First-principles data

Crystal	Symmetry	Case	Theory	Remark	Energy barrier [eV]
Nb	Im-3m, cubic	migration of a substitutional Si impurity atom into a neighboring V_Nb, hop length 2.86 Å, hop vector (0.5, 0.5, 0.5) in units of the lattice vectors a, b, c	DFT (r2SCAN)	not checked against measurements	0.85
Ru	P6<sub>3</sub>/mmc, hexagonal	migration of a substitutional Ni impurity atom into a neighboring V_Ru, hop length 2.64 Å, hop vector (0.33, 0.67, 0.5) in units of the lattice vectors a, b, c	RPBE	not checked against measurements; not relaxed in its magnetic state	1.56